formula; symmetry; functional; remark; result
orthorhombic Rb2Mn3SnAs4; C222, No. 21; r²SCAN+rVV10; the magnetic order is undecided; "maximum magnetic moment on an individual atom 4.10 Bohr magnetons; saturation magnetisation μ_0M_s 0.23 T; magnetic energy difference ΔE = E_other − EFM (lowest-energy other order) -323 meV per magnetic atom"
triclinic Li4Cr2TcO7; P1, No. 1; r²SCAN+rVV10; -; "maximum magnetic moment on an individual atom 2.35 Bohr magnetons; saturation magnetisation μ_0M_s 0.68 T"